First-principles data

| crystal | space group | system | theory | remark | result |
|---|---|---|---|---|---|
| Cr3B4 | Immm | -1% biaxial strain in the (001) plane | PET-MAD-S 1.6 (machine-learned potential) | - | E_strained − E_unstrained 3.106 meV atom⁻¹; avg. in-plane stress (+ = tension) -6.470 GPa |
| tetragonal BaTiO3 | P4mm | -4.5% uniaxial strain along [001], other dimensions held | SevenNet-0 (machine-learned potential) | - | E_strained − E_unstrained 8.061 meV atom⁻¹; uniaxial normal stress (compression negative) -4.739 GPa |
| SiO2 | Pccn | -0.8% biaxial strain in the (100) plane | non-SCC DFTB (tight binding) | - | E_strained − E_unstrained 1.036 meV atom⁻¹; avg. in-plane stress (+ = tension) -1.595 GPa |
| delta′-dititanium nitride | - | (001)-plane biaxial strain: +1.5% | GFN1-xTB (tight binding) | - | E_strained − E_unstrained 3.336 meV atom⁻¹; avg. in-plane stress (+ = tension) 2.794 GPa |
| NbW2Si6 | C222, orthorhombic | +3% axial strain in the [100] direction | PET-OMAD-S (machine-learned potential) | - | E_strained − E_unstrained 11.27 meV atom⁻¹; uniaxial normal stress (compression negative) 8.555 GPa |
| ordered GaAs0.6Sb0.4 | Cm, monoclinic | (001)-plane biaxial strain: -0.75% | PET-OMAD-S (machine-learned potential) | - | E_strained − E_unstrained 0.848 meV atom⁻¹; avg. in-plane stress (+ = tension) -0.757 GPa |
| mullite-type Bi2Al4O9 | - | +2% (001) biaxial strain, out-of-plane dimension fixed | PET-OMAD-S (machine-learned potential) | - | E_strained − E_unstrained 7.674 meV atom⁻¹; avg. in-plane stress (+ = tension) 4.598 GPa |
| ordered Hf0.5Zr0.25Ti0.25O2 | C2/m, monoclinic | -2.25% (001) biaxial strain, out-of-plane dimension fixed | PET-OMAD-S+D3(BJ) (machine-learned potential) | - | E_strained − E_unstrained 19.33 meV atom⁻¹; avg. in-plane stress (+ = tension) -11.48 GPa |
| Cd6ZnSTe6 | Cm | +1% biaxial strain in the (100) plane, other dimensions held | Stillinger-Weber (force field) | - | E_strained − E_unstrained 2.151 meV atom⁻¹; avg. in-plane stress (+ = tension) 1.064 GPa |
| PtNi3GeSi3 | Pm | -3% uniaxial strain along [100] | LDA | doubtful | E_strained − E_unstrained 7.520 meV atom⁻¹ |
| chalcopyrite silver aluminum selenide | - | (110)-plane biaxial strain: -3% | PET-MAD-S 1.6 (machine-learned potential) | - | E_strained − E_unstrained 11.53 meV atom⁻¹; avg. in-plane stress (+ = tension) -2.461 GPa |
| MgAgAs-type TiPtGe | - | (111)-plane biaxial strain: -0.5% | PBEsol | - | E_strained − E_unstrained 0.828 meV atom⁻¹; avg. in-plane stress (+ = tension) -1.544 GPa |
| Bi2Te3 | R-3m | -0.75% biaxial strain in the (0001) plane | PBE+D3(BJ) | - | E_strained − E_unstrained 0.891 meV atom⁻¹; avg. in-plane stress (+ = tension) -0.509 GPa |
| ZrTiO4 | Pmn21 | +4.5% shear strain between [100] and [010] | PBEsol | - | E_strained − E_unstrained 2.235 meV atom⁻¹; shearing stress 0.854 GPa |
| gray antimony (Sb) | - | (0001)-plane biaxial strain: +1.5% | PBEsol | - | E_strained − E_unstrained 4.027 meV atom⁻¹; avg. in-plane stress (+ = tension) 1.434 GPa |
| Sr2BiTaO6 | Amm2 | +3% shear strain between [001] and [100] | LDA | - | E_strained − E_unstrained 0.476 meV atom⁻¹; shearing stress 0.287 GPa |